At the r²SCAN+rVV10 level, a surface Hf atom (bonded to 4 O and 2 F, and to C of the adsorbate; 1.0 Å below the adsorbate-free surface's top heavy atom) beside intact adsorbed Ru(EtCp)2 on F-terminated monoclinic HfO₂(001) (7.6 bridging F/nm²) (adsorption density 0.95 nm⁻²) (remark: one of several forms of this termination; the surface is metastable, as it has a lower form) shows a minimum Hf–O bond length of 1.93 Å, a d_max(Hf–O) of 2.23 Å, a minimum Hf–F bond length of 2.10 Å, a d_max(Hf–F) of 2.15 Å and a substrate–adsorbate bond distance d(Hf–C) of 2.83 Å.